Simulation summary

- Ti3Pt2NiSi3 (#156): PBEsol orientationally averaged effective hole mass (harmonic average) 1.880 m0
- PbCO3 (#59): rev-vdW-DF2 (remark: doubtful) orientationally averaged effective hole mass (harmonic average) 2.746 m0
- SbGaO2S (#99): r²SCAN orientationally averaged effective hole mass (harmonic average) 0.619 m0
- La2SiO5 (C2/c), +3% biaxial strain in the (001) plane, other dimensions held: HSE12s (remark: doubtful) orientationally averaged effective hole mass (harmonic average) 2.094 m0
- In2S3 (#167), +1.5% strain applied along the [0001] axis: r²SCAN orientationally averaged effective hole mass (harmonic average) 0.699 m0, strain-induced change in total energy 1.447 meV/atom, uniaxial tensile stress (negative in compression) 1.402 GPa
- TeBr (#2), at the lattice parameters of TeI: rev-vdW-DF2 (remark: doubtful: it relaxed to a cell whose proportions differ from the given one's by over 8%) orientationally averaged effective hole mass (harmonic average) 2.107 m0
- 24R-SiC (#160): PBEsol orientationally averaged effective hole mass (harmonic average) 0.618 m0; vs measured: SiC (phase not stated): hole mass 1 m_e (mean value)
- C10H6Ga2F4N4 (#12), -1.5% strain applied along the [001] axis: r2SCAN+D3(BJ) (remark: doubtful) orientationally averaged effective hole mass (harmonic average) 2.227 m0
- 2H-ScCuO2 (P63/mmc), +1.5% uniaxial strain along [0001], other dimensions held: HLE17 (remark: doubtful) orientationally averaged effective hole mass (harmonic average) 6.931 m0
- C12H18Cd2Cl4N6Se2 (#2): PBEsol+D3 (remark: doubtful) orientationally averaged effective hole mass (harmonic average) 3.061 m0
- SiI3At (#31): r2SCAN+D3(BJ) orientationally averaged effective hole mass (harmonic average) 1.050 m0
- Ni2SiO4 (Fd-3m), +3% biaxial strain in the (001) plane, other dimensions held: PBEsol (remark: doubtful) orientationally averaged effective hole mass (harmonic average) 1.453 m0
- ScGeBiTe4, sheet, under an in-plane biaxial strain of +1.5%: LDA orientationally averaged effective hole mass (harmonic average) 0.560 m0
- CaBi2TiO6 (#146): PBEsol orientationally averaged effective hole mass (harmonic average) 2.160 m0
- LiBC4N4 (#215): WC (remark: doubtful) orientationally averaged effective hole mass (harmonic average) 3.362 m0
- C16H12Se2 (P21): rVV10 (remark: doubtful) orientationally averaged effective hole mass (harmonic average) 3.751 m0
- CaMnO3 (#63): PBEsol+U (remark: doubtful) orientationally averaged effective hole mass (harmonic average) 4.118 m0
- ordered Mg0.5Cd0.5Se (#115), at the lattice parameters of MgCdS2: PBEsol orientationally averaged effective hole mass (harmonic average) 0.367 m0
- PbZnTe2 (#160), -2% equibiaxial strain in (0001): r2SCAN+D3(BJ) orientationally averaged effective hole mass (harmonic average) 0.389 m0, strain-induced change in total energy 6.343 meV/atom, direction-averaged in-plane stress σ_ip (positive for tension) -1.514 GPa
- CuS2TaO7 (Cmcm): rev-vdW-DF2 orientationally averaged effective hole mass (harmonic average) 5.515 m0, optical transition energy (median) 6.468 eV
- Pb3GeO5 (#215): r²SCAN orientationally averaged effective hole mass (harmonic average) 0.719 m0
- CdSnZn2Te4 (#40): r²SCAN orientationally averaged effective hole mass (harmonic average) 0.409 m0
- LaYAl2O6 (P4/mmm): SCAN (remark: doubtful) orientationally averaged effective hole mass (harmonic average) 0.866 m0
- C11H13ClN2O (#2), +1% strain applied along the [100] axis: r2SCAN+D4 (remark: doubtful) orientationally averaged effective hole mass (harmonic average) 5.407 m0